Computed values

LiTaF₆ (lithium hexafluorotantalate) [R3̄, #148], H interstitial defect (Hᵢ)
functional: r2SCAN with HSE06 band edges
charge-state transition level (+/-) referenced to the VBM: 6.59 eV
charge-state transition level (+/-) under the CBM: 2.02 eV

LiTa3O8 [C2/c], (010) surface, ending in 2 O over 2 O and Ta, from the bulk band edges
functional: r2SCAN
conduction band minimum below the vacuum level: 4.20 eV

Zr₃Sn₂Se₈ [C2/m, #12], substitutional F impurity at the Se site (F_Se), 4i site at (0.38, 0, 0.56), under the growth conditions most favorable for the defect
functional: r2SCAN+rVV10 with HSE06 band edges
formation energy (charge +1, Fermi level at VBM): -0.11 eV
formation energy (charge 0, Fermi level at VBM): 0.78 eV

α-quartz silica [P3₂21, #154], Zr–C complex (Zr_Si–C_O)
functional: r2SCAN
remark: C_O–Zr_Si(-2) has rearranged away from the named sites
binding energy (> 0 is attractive) for C_O′′ + Zr_Si× -> (C_O-Zr_Si)′′: 1.25 eV

C10H12Br10S8 [P-1], (121) surface, ending in H over H and C3H2S4Br4, from the bulk band edges
functional: r2SCAN+rVV10
ionization energy: 5.57 eV

sillenite-type bismuth silicon oxide(310) surface, top layer Bi (out of Bi₂O₃), then half a plane of O, 3 O, half a plane of O, O, BiO₃ (out of Bi₂O₃) and Bi₂O
functional: r2SCAN
E_surf: 0.57 J/m^2

CsLuCdTe₃(010) surface [Cmcm, #63], top layer half a plane of Cs, then 2 Te
functional: r2SCAN+rVV10
E_surf: 0.29 J/m^2

Na₁₄Mn₂O₉(101̄0) surface [P3̄, #147], top layer Na₂MnO₂, then NaO, from the bulk band edges
functional: r2SCAN+U
conduction band minimum below the vacuum level: 1.75 eV

Zr5Pt1.5Ir1.5 [P63/mcm], random alloy
functional: r2SCAN
volume: 19.6 A^3/atom

KHgCoCl₆ [C2, #5]
functional: r2SCAN+U+rVV10
calculated direct gap Eg^dir: 1.34 eV
calculated SOC-corrected band gap: 1.30 eV

Rb₂CdP₂O₇ [P2₁/c, #14], neutral Cd vacancy (V_Cd), μ_Cd at the Cd-rich limit
functional: r2SCAN
unrelaxed E_form: 7.14 eV
change in net magnetisation: 2 Bohr magnetons

ZnInF₃(010) surface [Cmcm, #63], top layer In, then 2 F, from the bulk band edges
functional: HSE06
conduction band minimum below the vacuum level: 3.88 eV